Computed values

| Formula | Space group | Case | Method | Remark | Result |
|---|---|---|---|---|---|
| Y2Cu4Bi5 | I4/mmm | - | GGA-PBEsol | without LO-TO splitting | highest zone-center phonon 169 cm⁻¹ |
| monoclinic CrPtPdNi | P2/m, no. 10 | +1.6% isotropic strain within the (010) plane | GGA-PBEsol | - | longest distance from Pt to its first shell of neighbours 2.709 Å; strain normal to the (010) plane -1.154 % |
| trigonal Ba3HfMn2O9 | P3m1, no. 156 | - | GGA-PBEsol | - | formation energy -2.73 eV per atom |
| Cu2NiO2 | C2/c | spins 90° spiral | DFT-LDA | - | largest spin moment on one atom 1.204 μB; energy relative to the parallel start 28.36 meV per Ni atom |
| trigonal CoCu5Al4 | P3m1, no. 156 | - | SevenNet-l3i5 (machine-learned potential) | - | elastic constant C44 39.10 GPa; Poisson's ratio (Hill average) 0.362; longitudinal speed of sound in a polycrystal 5.572 km/s; transverse speed of sound in a polycrystal 2.592 km/s; elastic Debye temperature 366.5 K |
| rhombohedral Ag4CuCl5 | R3m, no. 160 | +2.4% isotropic strain within the (0001) plane | r²SCAN | - | volume 24.9 Å³ per atom |
| tetragonal CsRbNiH4 | I-4m2, no. 119 | with the lattice vectors of CsRbPdH4 | DFT-LDA | - | computed smallest direct gap 1.167 eV |
| cubic W3Au | Pm-3n, no. 223 | - | r²SCAN | - | lattice constant a 5.042 Å; density 19.39 g/cm³; mean distance to the nearest neighbour 2.596 Å; shortest distance from Au to its first shell of neighbours 2.819 Å; longest distance from Au to its first shell of neighbours 2.819 Å |
| trigonal Ir7Pd2 | P-31m, no. 162 | - | PET-OMat-S (machine-learned potential) | - | formation energy 0.08 eV per atom |
| tetragonal ordered PbGeS0.5Se1.5 | I4/mmm, no. 139 | external pressure of 4 GPa | DFT-LDA | - | computed band gap 0.00 eV |
| Mo3Sb | Pm-3n | +1% biaxial strain in the (001) plane | GGA-PBEsol | - | density of states within about 0.2 eV of the Fermi level 0.706 states/eV per atom; energy relative to the unstrained cell 4.307 meV/atom; mean in-plane stress, positive in tension 4.371 GPa |
| orthorhombic Li2MgI4 | Imma, no. 74 | - | GGA-PBEsol | - | electron effective mass 0.43 electron masses |